Calculated properties

Crystal	Symmetry	Functional	Result
VFeRuAl	F-43m	r²SCAN	electron occupation of the 3p subshell per aluminum atom 2.4; barycentre of the filled part of the Al 3p band referenced to the Fermi energy -3.64 eV
RbScO2	R-3m	r²SCAN	electron occupation of the 4p subshell per rubidium atom 5.9; Rb 4p-band center vs. VBM (occupied states) -10.21 eV; electron occupation of the 3d subshell per scandium atom 1.2; Sc 3d-band center vs. VBM (occupied states) -1.82 eV; electron occupation of the 2p subshell per oxygen atom 5.1; O 2p-band center vs. VBM (occupied states) -1.37 eV
ordered Cs1.5Rb0.5MoO4	P-3m1	r²SCAN	electron occupation of the 5p subshell per cesium atom 5.9; Cs 5p-band center vs. VBM (occupied states) -5.94 eV; electron occupation of the 4p subshell per rubidium atom 6.0; Rb 4p-band center vs. VBM (occupied states) -8.09 eV; electron occupation of the 4d subshell per molybdenum atom 3.5; Mo 4d-band center vs. VBM (occupied states) -2.83 eV
AcScUO6	P-31c	r²SCAN	electron occupation of the 3d subshell per scandium atom 1.2; Sc 3d-band center vs. VBM (occupied states) -2.29 eV; electron occupation of the 6d subshell per actinium atom 0.9; Ac 6d-band center vs. VBM (occupied states) -2.43 eV; electron occupation of the 5f subshell per actinium atom 0.4; Ac 5f-band center vs. VBM (occupied states) -1.76 eV
Sr2Ag3InAl4	P-4m2	r²SCAN	electron occupation of the 3p subshell per aluminum atom 2.5; barycentre of the filled part of the Al 3p band referenced to the Fermi energy -2.40 eV
MnPd6Sb2	C2/m	r²SCAN	electron occupation of the 5p subshell per antimony atom 3.4; barycentre of the filled part of the Sb 5p band referenced to the Fermi energy -4.59 eV
Cd2PdBr8	C2/m	r2SCAN+rVV10	electron occupation of the 4d subshell per cadmium atom 10; Cd 4d-band center vs. VBM (occupied states) -7.40 eV; electron occupation of the 4d subshell per palladium atom 8.6; Pd 4d-band center vs. VBM (occupied states) -3.50 eV; electron occupation of the 4p subshell per bromine atom 5.4; Br 4p-band center vs. VBM (occupied states) -1.72 eV
Ir2PdGa3	P4/mmm	r²SCAN	electron occupation of the 4p subshell per gallium atom 2.1; barycentre of the filled part of the Ga 4p band referenced to the Fermi energy -5.07 eV
C22H18CuLu2N2O18	P-1	r2SCAN+rVV10	electron occupation of the 4f subshell per lutetium atom 14; Lu 4f-band center vs. VBM (occupied states) -2.71 eV; electron occupation of the 3d subshell per copper atom 9.2; Cu 3d-band center vs. VBM (occupied states) -2.14 eV; electron occupation of the 2p subshell per carbon atom 2.3; C 2p-band center vs. VBM (occupied states) -5.55 eV
Mg5InGa2	Imm2	r²SCAN	electron occupation of the 4p subshell per gallium atom 3.0; barycentre of the filled part of the Ga 4p band referenced to the Fermi energy -2.79 eV
Cs3Cd2Br5Cl2	I4/mmm	r2SCAN+rVV10	electron occupation of the 3p subshell per chlorine atom 5.7; Cl 3p-band center vs. VBM (occupied states) -1.32 eV
La2CoCu3Ge4	P-4m2	r²SCAN	electron occupation of the 3d subshell per copper atom 9.7; barycentre of the filled part of the Cu 3d band referenced to the Fermi energy -3.55 eV; electron occupation of the 4s subshell per germanium atom 1.5; barycentre of the filled part of the Ge 4s band referenced to the Fermi energy -8.70 eV; electron occupation of the 4p subshell per germanium atom 3.1; barycentre of the filled part of the Ge 4p band referenced to the Fermi energy -3.09 eV
Sc2OCl2	C2/m	r2SCAN+rVV10	electron occupation of the 3d subshell per scandium atom 1.5; Sc 3d-band center vs. VBM (occupied states) -3.60 eV; electron occupation of the 2p subshell per oxygen atom 4.9; O 2p-band center vs. VBM (occupied states) -5.99 eV; electron occupation of the 3p subshell per chlorine atom 5.4; Cl 3p-band center vs. VBM (occupied states) -5.28 eV
BaVSi2O7	Cmcm	r2SCAN+U	electron occupation of the 5p subshell per barium atom 5.9; Ba 5p-band center vs. VBM (occupied states) -11.61 eV; electron occupation of the 3d subshell per vanadium atom 3.0; V 3d-band center vs. VBM (occupied states) -3.23 eV; electron occupation of the 3p subshell per silicon atom 0.9; Si 3p-band center vs. VBM (occupied states) -6.25 eV
arsenopyrite-type OsAsS	-	r²SCAN	electron occupation of the 3p subshell per sulfur atom 4.2; S 3p-band center vs. VBM (occupied states) -5.08 eV
SrNbP	P4/nmm	r2SCAN+rVV10	electron occupation of the 4d subshell per niobium atom 4.4; barycentre of the filled part of the Nb 4d band referenced to the Fermi energy -2.39 eV; electron occupation of the 3p subshell per phosphorus atom 4.1; barycentre of the filled part of the P 3p band referenced to the Fermi energy -3.54 eV
CrMnRuSi	Imm2	r²SCAN	electron occupation of the 3p subshell per silicon atom 3.0; barycentre of the filled part of the Si 3p band referenced to the Fermi energy -4.52 eV
Li2YPO	P4/mmm	r²SCAN	electron occupation of the 4d subshell per yttrium atom 1.9; Y 4d-band center vs. VBM (occupied states) -3.06 eV; electron occupation of the 3p subshell per phosphorus atom 4.3; P 3p-band center vs. VBM (occupied states) -1.75 eV; electron occupation of the 2p subshell per oxygen atom 5.2; O 2p-band center vs. VBM (occupied states) -3.88 eV
SnP2N4	Cmm2	r²SCAN	electron occupation of the 5s subshell per tin atom 1.7; Sn 5s-band center vs. VBM (occupied states) -4.46 eV; electron occupation of the 5p subshell per tin atom 1.3; Sn 5p-band center vs. VBM (occupied states) -3.23 eV; electron occupation of the 3p subshell per phosphorus atom 1.4; P 3p-band center vs. VBM (occupied states) -7.24 eV
RbCuGa2Br8	P-3	r2SCAN+rVV10	electron occupation of the 4p subshell per gallium atom 1.6; electron occupation of the 4p subshell per bromine atom 5.4; Br 4p-band center vs. VBM (occupied states) -3.19 eV
C16H12O4Sn	P-42_1c	r2SCAN+rVV10	electron occupation of the 2p subshell per carbon atom 2.8; C 2p-band center vs. VBM (occupied states) -4.20 eV; electron occupation of the 2p subshell per oxygen atom 4.1; O 2p-band center vs. VBM (occupied states) -5.13 eV
Zr2Nb4Al3C3	C2/c	r²SCAN	electron occupation of the 2p subshell per carbon atom 3.2; barycentre of the filled part of the C 2p band referenced to the Fermi energy -4.20 eV
K3Y2HfS6	C2/m	r²SCAN	electron occupation of the 3p subshell per potassium atom 6.0; barycentre of the filled part of the K 3p band referenced to the Fermi energy -15.70 eV; electron occupation of the 4d subshell per yttrium atom 1.8; electron occupation of the 5d subshell per hafnium atom 2.6; electron occupation of the 3p subshell per sulfur atom 4.9; barycentre of the filled part of the S 3p band referenced to the Fermi energy -4.47 eV
Dy2Cu2In	P4/mbm	r²SCAN	electron occupation of the 5p subshell per indium atom 2.5; barycentre of the filled part of the In 5p band referenced to the Fermi energy -2.14 eV